Calculated properties

B$_4$N$_2$AsP (Pm)
functional: optPBE-vdW
remark: doubtful: the cell and its end members may not have kept one structure
energy of mixing from B2NP and B2NAs in the Pmn21 structure: 8.730 meV/atom